Fm-3m CaF2(110) on P31c Si3N4(10-10) was studied in r²SCAN+rVV10 with HSE06 band edges, where its band offset VBM(CaF2) − VBM(Si3N4) equals -3.47 eV and its band offset CBM(CaF2) − CBM(Si3N4) equals -0.118 eV.

tetragonal Ba2ZnN2 (001) on a tetragonal Cu2CdGeSe4 (001) substrate was studied in r²SCAN+rVV10 with HSE06 band edges, where its band offset VBM(Ba2ZnN2) − VBM(Cu2CdGeSe4) equals 0.784 eV and its band offset CBM(Ba2ZnN2) − CBM(Cu2CdGeSe4) equals 1.14 eV.

Within r²SCAN+rVV10 with HSE06 band edges, cubic Ar (100) on a cubic BP (100) substrate, fit 4 is found to have a band offset VBM(Ar) − VBM(BP) of -4.84 eV and a band offset CBM(Ar) − CBM(BP) of 3.62 eV.

F-43m CdS(110) on Fm-3m RbF(100) was studied in r²SCAN+rVV10 with HSE06 band edges, where its band offset VBM(CdS) − VBM(RbF) equals 2.77 eV and its band offset CBM(CdS) − CBM(RbF) equals -2.86 eV.

monoclinic LaNbO4 (110) on a cubic Ge (111) substrate, fit 2 was studied in r²SCAN+rVV10 with HSE06 band edges, where its band offset VBM(LaNbO4) − VBM(Ge) equals -3.59 eV and its band offset CBM(LaNbO4) − CBM(Ge) equals 1.00 eV.

Within r²SCAN+rVV10 with HSE06 band edges, P42/mcm AgTaF6(102) on P3221 SiO2(01-11) is found to have a band offset VBM(AgTaF6) − VBM(SiO2) of 0.881 eV and a band offset CBM(AgTaF6) − CBM(SiO2) of -1.78 eV.

Within r²SCAN+rVV10 with HSE06 band edges, trigonal AgScSe2 (0001) on an orthorhombic Ag3PSe4 (010) substrate is found to have a band offset VBM(AgScSe2) − VBM(Ag3PSe4) of 0.343 eV and a band offset CBM(AgScSe2) − CBM(Ag3PSe4) of 0.366 eV.

cubic ZnSe (110) on a perovskite YScO3 (001) substrate was studied in r²SCAN+rVV10 with HSE06 band edges, where its band offset VBM(ZnSe) − VBM(YScO3) equals 1.44 eV and its band offset CBM(ZnSe) − CBM(YScO3) equals -2.52 eV.

orthorhombic Si2CN4 (100) on an orthorhombic SrCaSn (100) substrate was studied in r²SCAN+rVV10 with HSE06 band edges, where its band offset VBM(Si2CN4) − VBM(SrCaSn) equals -3.51 eV and its band offset CBM(Si2CN4) − CBM(SrCaSn) equals 1.64 eV.

Within r²SCAN+rVV10 with HSE06 band edges, Immm Rb2PtS2(001) on Fm-3m KF(100) is found to have a band offset VBM(Rb2PtS2) − VBM(KF) of 3.95 eV and a band offset CBM(Rb2PtS2) − CBM(KF) of -2.04 eV.

cubic SiC2N4 (110) on a tetragonal CuInS2 (110) substrate was studied in r²SCAN+rVV10 with HSE06 band edges, where its band offset VBM(SiC2N4) − VBM(CuInS2) equals -2.43 eV and its band offset CBM(SiC2N4) − CBM(CuInS2) equals 1.95 eV.

Within r²SCAN+rVV10 with HSE06 band edges, tetragonal SnO (001) on a tetragonal BaHfN2 (001) substrate is found to have a band offset VBM(SnO) − VBM(BaHfN2) of 0.0310 eV and a band offset CBM(SnO) − CBM(BaHfN2) of -1.87 eV.